[DD-r2SCAN] monoclinic HfO2 (space group P21/c), C on O's site next to interstitial H, on the O site with 3 Hf neighbours at a mean 2.08 Å, net spin 0 μB at charge +3 and 1 μB at charge +2, in a metastable form at charge +3 (remark: it has rearranged away from the named sites; one charge is never the lowest (negative U); such values missed their lab check): E_opt (vertical), electron photoionization to the conduction band from charge +2 = 6.05 eV